Rh₂NiGa₃ (space group P4/mmm, no. 123), (110) surface plane, 8.5 Å slab
functional: MACE-MPA-0 (machine-learned potential)
γ_surf: 1.06 J m⁻²

Ba3SrCa2 (space group P4/mmm), (110) surface, 9.9 Å film
functional: WC
γ_surf: 0.59 J m⁻²

SrLa₂ (space group I4/mmm, no. 139), (110) surface plane, 7.9 Å slab
functional: AM05
γ_surf: 0.78 J m⁻²

MnCoPt₂Ni₂ (space group P2/m, no. 10), (110) surface plane, 13.7 Å slab
functional: SevenNet-0 (machine-learned potential)
γ_surf: 1.58 J m⁻²

In2AsBi (space group I-42d), (110) surface, 6.9 Å film
functional: hybrid DFT (HSE06)
remark: doubtful: it includes the strain energy of another functional's geometry
γ_surf: 0.41 J m⁻²

Hf5TaFe4 (space group P4/mmm), (110) surface, 6.6 Å film
functional: hybrid DFT (HSE06)
remark: doubtful: it includes the strain energy of another functional's geometry
γ_surf: 1.93 J m⁻²

CoCu3Al6 (space group P3m1), (11-20) surface, 4.1 Å film
functional: DFT (r2SCAN)
γ_surf: 1.49 J m⁻²

LaAsS (space group Pnma, no. 62), (010) surface plane, 7.9 Å slab
functional: PET-OMat-S (machine-learned potential)
γ_surf: 0.80 J m⁻²